[rVV10] ordered PbSnSeS0.5Te0.5 (Amm2, no. 38) (remark: doubtful: the cell and its end members may not have kept one structure): enthalpy of mixing ΔH_mix from the Amm2 end members Pb2Sn2S3Te and Pb2Sn2Se3Te = 4.560 meV/atom